Task: estimate the HSE06 on r2SCAN geometries result for an O atom (bonded to 2 In and 1 Zn; 3.31 Å from the defect) at an O vacancy (charge 0; the missing O was bonded to 2 Ga and 2 Zn; nearest metals Ga at 1.4 Å, Zn at 1.6 Å, Zn at 2.3 Å, Ga at 2.4 Å and Zn at 3.5 Å) in amorphous InGaZnO4 (remark: such values missed their lab check; a learned potential made the glass).
Answer: ¹⁷O NMR quadrupolar coupling parameter C_Q 4.78 MHz